Computed values

When an O atom (bonded to 1 In, 1 Ga and 1 Zn; 2.63 Å from the defect) at interstitial H (charge -1; as H on metal; nearest metals Ga at 1.5 Å, Ga at 2.5 Å, Zn at 2.8 Å, Ga at 3.3 Å and Ga at 3.4 Å) in amorphous InGaZnO4 of low density (5.53 g/cm³) is calculated with HSE06 on r2SCAN geometries (remark: such values missed their lab check; a learned potential made the glass; usually not the lowest form at this charge; includes a lasting rearrangement of the glass), the C_Q (e²qQ/h) of ¹⁷O is 5.11 MHz.